Computed values

crystal & functional & remark & VBM of the film relative to the substrate [eV] & CBM of the film relative to the substrate [eV] \\
\hline
trigonal CaMg$_2$As$_2$(10$\bar{1}$1)/trigonal CaCd$_2$As$_2$(10$\bar{1}$1) heterostructure & r2SCAN+rVV10 with HSE06 band edges & - & -0.534 & 0.403 \\
cubic BaTe(100)/tetragonal BaTe$_3$(001) heterostructure & r2SCAN+rVV10 with HSE06 band edges & - & 0.700 & 1.36 \\
cubic ZnS(110)/tetragonal Cu$_2$HgGeS$_4$(001) heterostructure, fit 2 & r2SCAN+rVV10 with HSE06 band edges & - & -1.70 & 0.624 \\
columbite-type CaNb$_2$O$_6$(100)/tetragonal AlGaAs$_2$(100) [zincblende (110)] heterostructure, fit 2 & r2SCAN+rVV10 with HSE06 band edges & - & -1.82 & 1.71 \\
orthorhombic BaB$_2$Se$_6$(001)/cubic TbNiSb(110) heterostructure & r2SCAN+rVV10 with HSE06 band edges & 4f levels left out & -1.21 & 0.931 \\
rhombohedral RbSmS$_2$(0001)/trigonal MgI$_2$(0001) heterostructure & r2SCAN+rVV10 with HSE06 band edges & 4f levels left out & 3.79 & 2.74 \\
Fm-3m CaO(100) on P42/mmc PtS(101) & r2SCAN+rVV10 with HSE06 band edges & - & -1.61 & 2.13 \\
orthorhombic BaAu$_2$P$_4$(001)/cubic MgSe$_2$(110) heterostructure & r2SCAN+rVV10 with HSE06 band edges & - & 1.14 & -0.755 \\